Simulation summary

At the r2SCAN level, Li2CdPb (space group Fm-3m) shows a plasma frequency of 6.97 eV, a rms Fermi velocity of 11.0 ×10⁵ m/s and a resistivity times mean free path of 11.3 ×10⁻¹⁶ Ω m².
At the r2SCAN level, manganese aluminum carbide (Mn3AlC) (space group Pm-3m) shows an elastic constant (C11) of 263 GPa, an elastic constant (C12) of 44.9 GPa and an elastic constant (C44) of 62.2 GPa.
According to r2SCAN, ScAu2 (space group I4/mmm) has a calculated band gap with spin-orbit coupling of 0.00 eV.
At the r2SCAN level, AgBiP2O7 (space group P21/c) shows a mean Bader charge (Ag) of 0.74 e, a mean Bader charge (Bi) of 2.19 e, a mean Bader charge (P) of 3.86 e and a mean Bader charge (O) of -1.52 e.
At the r2SCAN level, the Ag-Al compound Ag2Al (space group Pnma) shows a field gradient Vzz (Al) of 0.40 ×10²¹ V/m², a field gradient's asymmetry (Al) of 0.93, a quadrupole coupling size (Al) of 1.44 MHz and a highest NQR line (Al) of 0.384 MHz.
According to r2SCAN, sodium yttrium uranium sulfide (Na3Y3US8) (space group R-3m) has a sizes of spin moments (with spin-orbit coupling, U) of 1.77 μB.
At the r2SCAN+U level, RbPu3F10 (space group C2/m) shows an electrons per atom (filled shells, Rb 4p) of 5.9, a band centre from the valence band top (filled shells, Rb 4p) of -10.95 eV, an electrons per atom (filled shells, Pu 6d) of 0.9, a band centre from the valence band top (filled shells, Pu 6d) of -6.31 eV, an electrons per atom (filled shells, Pu 5f) of 5.2 and a band centre from the valence band top (filled shells, Pu 5f) of -0.83 eV.
According to r2SCAN, lanthanum cobalt platinum nitride (La2CoPtN) (space group P4/mmm) has an absorption of a small sphere in water (400 to 700 nm) of 20 μm²/μm³ and an absorption of a small sphere in water (700 to 1350 nm) of 6.5 μm²/μm³.